First-principles data

formula & space group & system & functional & result \\
\hline
Cu$_{3}$Co$_{2}$ & R$\bar{3}$m & - & SevenNet-l3i5 (machine-learned potential) & bulk modulus 184 GPa \\
SrCaTiSnO6 & Pmm2 & - & MACE-MPA-0 (machine-learned potential) & lowest optical phonon at the zone centre (negative if imaginary) -70.69 cm⁻¹ \\
ZrSiC2 & P3m1 & P3m1 order with 38% unlike pairs & DFT (PBE) & density 4.421 g/cm³; mean distance to the nearest neighbour 1.981 Å; lattice constant a 3.345 Å; lattice constant c 22.23 Å \\
GeSi$_{3}$ & P3m1 & +0.8% uniaxial strain along [0001] & DFT (PBE) & volume 21.4 Å³/atom \\